First-principles data

| Compound | Space group | System | Theory | Remark | Result |
|---|---|---|---|---|---|
| theta-aluminum(III) oxide | C2/m, No. 12 | N_O center, charge +2, spin 1/2, on the O site with 3 Al at a mean 1.83 Å, about C1 symmetry, nucleus: Al with 4 O at 1.72 to 1.85 Å, 2.7 Å from the atom with the most spin | PBEsol on HSE06 geometries | - | ²⁷Al quadrupolar coupling constant 13.0 MHz; spin density integrated over the atom's Voronoi cell 0.002 electrons |
| wurtzite AlN | P63mc | O on N's site, charge 0, spin 1/2, about Cs symmetry, nucleus: Al with 1 O at 1.85 Å and 3 N at 1.86 to 1.89 Å, 3.21 Å from the atom with the most spin | r²SCAN on HSE06 geometries | this charge is never the stable one | ²⁷Al quadrupolar coupling constant 8.44 MHz; spin density integrated over the atom's Voronoi cell 0.010 electrons |
| alpha-quartz silicon(IV) oxide | - | nearest-neighbor N_O–Al_Si pair, charge +1, spin 1/2, about C1 symmetry, nucleus: Al with 3 O at 1.66 to 1.95 Å and 1 N at 1.92 Å, part of the defect, 1.92 Å from the atom with the most spin | r²SCAN on HSE06 geometries | - | ²⁷Al quadrupolar coupling constant -17.3 MHz; spin density integrated over the atom's Voronoi cell -0.003 electrons |
| sinoite (disilicon dinitride oxide) | - | nearest-neighbor Vac_N–Al_Si pair, charge -1, spin 1/2, about C1 symmetry, nucleus: Al with 1 O at 1.73 Å and 2 N at 1.85 to 1.86 Å, part of the defect, 2.69 Å from the atom with the most spin | DFT-HSE06 | - | ²⁷Al quadrupolar coupling constant 7.18 MHz; nuclear quadrupole coupling asymmetry η 0.55; spin density integrated over the atom's Voronoi cell 0.098 electrons; Ns↑ − Ns↓ in the atom's PAW sphere -0.004 electrons; p-projected spin magnetization within the atom's PAW sphere 0.008 electrons; d-orbital spin population in the atom's PAW sphere 0.019 electrons |